Q: What does r2SCAN+rVV10 give for a gain peak (mostly the symmetric Si-H stretch of SiH2 bonded to two Ge) in the infrared difference spectrum (after less before, reacting groups only, field normal to the surface, 20 cm-1 line width) of the step SiH2(g) → SiH2* (at the two atoms of one dimer (bare Ge and bare Ge)) on Si(001)-2×1 surface without adsorbates (simulation cell of 2.4 nm²) (remark: not checked against measurements; this method's intensities are noisy on Si and Ge, and weak ones by twofold or more; the product may have lower forms)?
A: The IR intensity increase ΔI per cell, as one line of the same peak height is 44 km/mol.

Q: What does r2SCAN+rVV10 give for a gain peak (mostly the O-H stretch of OH bonded to Si) in the infrared difference spectrum (after less before, reacting groups only, field normal to the surface, 20 cm-1 line width) of the step O-H* + O-HfCl3* → (O)2HfCl2* + HCl (earlier: HfCl4 binds at O-H and loses Cl as HCl) on amorphous SiO2 with 4.1 OH per nm² (1.5 nm² cell) (remark: not checked against measurements; one small patch, and a learned potential made the glass; the product may have lower forms)?
A: The IR intensity increase ΔI per cell, as one line of the same peak height is 33 km/mol.